Computed values

We ran HSE06 on Si₂O₃ClF [#143] and found that its theoretical direct band gap is 7.42 eV.

When ScNi2Ge2 [I4/mmm] is calculated with r2SCAN, the shear modulus G is 45 GPa and the Young's modulus (Y) is 121 GPa.